First-principles data

Compound & Symmetry & System & Theory & E$_{vac}$ − E$_F$ [eV] \\
\hline
LaCo$_2$Al$_9$ & I4$_1$/amd & (110) surface, treated as non-magnetic & DFT-r2SCAN & 3.9 \\
V$_2$W$_2$IrPt$_3$ & I-4m2 & (001) surface & DFT-r2SCAN & 4.5 \\
MnAg$_3$Au$_2$ & C2/m & (001) surface & DFT-r2SCAN & 4.2 \\
W$_3$Te$_4$ & R-3 & (2-1-13) surface & r²SCAN+rVV10 & 5.1 \\
PrCoGe$_2$ & Cmcm & (010) surface & DFT-r2SCAN & 4.4 \\
CaSc$_4$O$_6$ & Cmcm & (130) surface & DFT-r2SCAN & 2.5 \\
HfRu$_3$Be$_2$Al$_6$ & P6/mmm & (20-21) surface & DFT-r2SCAN & 4.6 \\
Li$_2$Zr$_5$N$_6$ & R-3m & (0001) surface & DFT-r2SCAN & 2.4 \\
ZrVBi & I4/mmm & (001) surface & r²SCAN+rVV10 & 3.6 \\
Hf2N & I41/amd & (101) surface & DFT-r2SCAN & 3.3 \\
Ti3IrO & Cmcm & (110) surface & DFT-r2SCAN & 3.5 \\
Sc$_3$As$_2$Te & I4/mmm & (110) surface & DFT-r2SCAN & 3.6 \\